Calculated properties

| Compound | Case | Theory | Remark | Result |
|---|---|---|---|---|
| amorphous InGaZnO4 cooled from the melt at 3 K/ps | In atom (with a share of the trapped electrons; neighbours O at 2.27, 2.30, 2.35, 2.44 and 2.51 Å; H at 2.03 Å; nearest metal Ga at 2.73 Å; 1.74 Å from the defect) at an O vacancy holding one H (charge -1; as H on metal; the missing O was bonded to 2 In and 1 Ga; nearest metals Ga at 1.7 Å, In at 1.8 Å, In at 2.2 Å, Ga at 3.3 Å and Zn at 3.5 Å) | r²SCAN ΔSCF | not checked against measurements; a learned potential made the glass; it may ionize in a larger cell; metals trap two of the electrons, and in HSE06 such forms are almost never as stable as charge +1; without the cell's charged background, about 0.2 eV higher per unit of positive charge | In 3d core-level binding energy shift relative to the In average in the defect-free film -0.20 eV |
| dried a-SiO2 with strained, exposed Si atoms and 1.4 free OH groups per nm² | Cl atom (bonded to Si of the surface) of reacted Si(nPr)Cl3 (split into C3H7Cl2Si (on O) and Cl (on Si)), surface coverage 0.69 nm⁻² | r²SCAN+rVV10 | one small patch, and a learned potential made the glass; the surface is metastable, as it has a lower form; other products may be lower | interatomic distance of the Cl-Si bond (adsorbate to substrate) 2.04 angstrom; height above the topmost non-hydrogen atom of the adsorbate-free surface 0.3 angstrom |